{"compound": "baddeleyite (ZrO2)", "system": "gold incorporated on the zirconium sublattice, chemical potentials referenced to the elemental phases", "method": "HSE06", "remark": "a hybrid suits this metal reservoir poorly; not checked against measurements", "formation energy (EF = Eg/2) [eV]": 11.78, "stable charge state q at midgap EF [e]": -1, "defect formation energy ΔHD,q (q = +1, EF = EV) [eV]": 11.67, "defect formation energy ΔHD,q (q = -1, EF = EV) [eV]": 14.41, "defect formation energy ΔHD,q (q = -2, EF = EV) [eV]": 17.72, "defect formation energy ΔHD,q (q = -3, EF = EV) [eV]": 21.11}
{"compound": "wurtzite AlN", "space_group": "P6_3mc", "system": "interstitial carbon, chemical potentials referenced to the elemental phases", "method": "r²SCAN with HSE06 band edges", "remark": "a lower state may be missing; not checked against measurements", "formation energy (EF = Eg/2) [eV]": 6.68, "stable charge state q at midgap EF [e]": 1}
{"compound": "rutile TiO2", "space_group": "P42/mnm", "system": "Br on O's site, with the pure elements as reservoirs", "method": "r²SCAN with HSE06 band edges", "remark": "not converged with the cell's size; not checked against measurements", "formation energy (EF = Eg/2) [eV]": 4.46, "stable charge state q at midgap EF [e]": 1}
{"compound": "InSb-I", "system": "titanium incorporated on the indium sublattice, chemical potentials referenced to the elemental phases", "method": "HSE06", "remark": "an unsure finite-size correction; a hybrid suits this metal reservoir poorly; not checked against measurements", "formation energy (EF = Eg/2) [eV]": 0.53, "stable charge state q at midgap EF [e]": 0.00, "defect formation energy ΔHD,q (q = 0, EF = EV) [eV]": 0.53}
{"compound": "diamond cubic Si", "space_group": "Fd-3m", "system": "interstitial Li, with the pure elements as reservoirs", "method": "HSE06", "remark": "a lower state may be missing; not checked against measurements", "formation energy (EF = Eg/2) [eV]": -0.01, "stable charge state q at midgap EF [e]": 1, "defect formation energy ΔHD,q (q = +1, EF = EV) [eV]": -0.58}
{"compound": "B4 ZnO", "system": "silicon incorporated on the zinc sublattice, chemical potentials referenced to the elemental phases", "method": "HSE06", "remark": "not checked against measurements", "formation energy (EF = Eg/2) [eV]": -4.48, "stable charge state q at midgap EF [e]": 2, "defect formation energy ΔHD,q (q = +2, EF = EV) [eV]": -7.03}
{"compound": "tetragonal BaTiO3", "system": "germanium incorporated on the titanium sublattice, chemical potentials referenced to the elemental phases", "method": "HSE06", "remark": "the perfect host is probably unstable at 0 K; a hybrid suits this metal reservoir poorly; not checked against measurements", "formation energy (EF = Eg/2) [eV]": 5.32, "stable charge state q at midgap EF [e]": 0.00, "defect formation energy ΔHD,q (q = 0, EF = EV) [eV]": 5.32}
{"compound": "corundum-type Ga2O3", "system": "lead incorporated on the gallium sublattice, chemical potentials referenced to the elemental phases", "method": "HSE06", "remark": "not checked against measurements", "formation energy (EF = Eg/2) [eV]": 3.72, "stable charge state q at midgap EF [e]": 1, "defect formation energy ΔHD,q (q = +1, EF = EV) [eV]": 1.41, "defect formation energy ΔHD,q (q = -1, EF = EV) [eV]": 8.59}
{"compound": "2H-WSe2", "system": "ruthenium incorporated on the tungsten sublattice, chemical potentials referenced to the elemental phases", "method": "r²SCAN+rVV10 with HSE06 band edges", "remark": "not checked against measurements", "formation energy (EF = Eg/2) [eV]": 2.03, "stable charge state q at midgap EF [e]": 0.00}
{"compound": "2H-MoS2", "space_group": "P63/mmc", "system": "interstitial Co, with the pure elements as reservoirs", "method": "r²SCAN+rVV10 with HSE06 band edges", "remark": "a lower state may be missing; not checked against measurements", "formation energy (EF = Eg/2) [eV]": 1.15, "stable charge state q at midgap EF [e]": 0.00}
{"compound": "monoclinic ordered Ga0.125Al0.875N", "space_group": "Cm", "system": "beryllium incorporated on the aluminum sublattice, at the 4b lattice site of an ordered alloy, with 4 nitrogen neighbours averaging 1.89 Å from the site, atoms exchanged with the pure elemental phases", "method": "r²SCAN with HSE06 band edges", "remark": "not checked against measurements", "formation energy (EF = Eg/2) [eV]": 1.89, "stable charge state q at midgap EF [e]": -1}
{"compound": "yttrium aluminum garnet (Y3Al5O12)", "system": "indium incorporated on the yttrium sublattice, chemical potentials referenced to the elemental phases", "method": "rev-vdW-DF2 with HSE06 band edges", "remark": "not checked against measurements", "formation energy (EF = Eg/2) [eV]": 5.83, "stable charge state q at midgap EF [e]": 0.00}